Crystal	Space group	System	Theory	Result
tetragonal strontium palladium germanide (SrPdGe3)	I4mm, #107	-	PBEsol	Allen–Dynes logarithmic average frequency 13.4 meV; λL (clean limit) 46 nm; coherence length ξ of the defect-free superconductor 1399 nm; λ⟨ω²⟩ 116 meV²
monoclinic KNO	C2/c, #15	-	r2SCAN	ε∞ 2.51; frequency of the lowest Γ-point optical mode 50 cm⁻¹; highest phonon frequency at Γ with the non-analytical term correction 1359 cm⁻¹
hexagonal cadmium tantalum sulfide (CdTaS2)	P-6m2, #187	-	rev-vdW-DF2	theoretical density 7.24 g/cc; total density of states (TDOS) at EF 0.51 per eV per atom
tetragonal lanthanum nickel nitride (La3NiN3)	P4/mmm, #123	element: Ni	r2SCAN, with a core hole	mean EB(Ni 2p3/2) with the core hole included 852.13 eV; range of Ni 2p3/2 core-level binding energies across sites 0.00 eV